Calculated properties

We ran DFT-LDA on Nb2AgAuIn2 in Amm2 (remark: doubtful: it includes the strain energy of another functional's geometry) and found that its formation energy referenced to the P63/mmc phases of NbAuIn and NbAgIn is -0.113 meV per atom.
We ran HSE on the Mg3Y3Au2Ga (10-10) surface in No. 189 (6.6 Å thick film) (remark: doubtful: it includes the strain energy of another functional's geometry) and found that its surface energy per unit area is 1.3 J m-2.
When the WPd12 (001) surface in No. 204 (3.7 Å thick film) is calculated with HSE, the electron work function is 4.6 eV.
When Pb6SnS7 in Immm is calculated with r²SCAN, the a is 4.209 Å, the unit-cell edge length b is 5.955 Å and the cell parameter along the c axis is 29.47 Å.
When the Vac_{In} (q = 0) defect (site 4 of 4) in ordered InSe0.75S0.25 in No. 156 (periodic cell with 32 atoms) is calculated with HSEsol, the computed largest eigenvalue gap in the neighborhood of the Fermi level is 0.544 eV and the computed occupied-unoccupied gap is 0.000 eV.
We ran r²SCAN on Ta4W2Mo3 in No. 164 and found that its N(E) within ~0.4 eV of E_F is 0.623 states/eV per atom.
When the Ca_{Ba} defect (6-fold site) in barium orthovanadate in No. 166 (x_Ca = 16.7%) is calculated with HSE, the computed largest eigenvalue gap in the neighborhood of the Fermi level is 5.476 eV and the computed occupied-unoccupied gap is 5.476 eV. Experimentally, undoped Ba3V2O8 (rhombohedral, R-3m) has an optical gap of 4.0 eV (fundamental absorption boundary, optical absorption).
When the Hf5Rh4Cu (110) surface in No. 123 (9.2 Å thick film) is calculated with GGA-PBEsol, the electron work function is 4.1 eV.